Calculated properties

CuAc<sub>2</sub>RbTeSe<sub>3</sub> in Cmcm, No. 63 | DFT (PBEsol) | lowest frequency of the zone-centre optic modes and the cell-doubling phonons, calculated with PBEsol: 10 cm^-1
AuRb<sub>3</sub>CsSb in Cmcm, No. 63, element: Cs | DFT (PBEsol) | lowest frequency of the zone-centre optic modes and the cell-doubling phonons, calculated with PBEsol: -7 cm^-1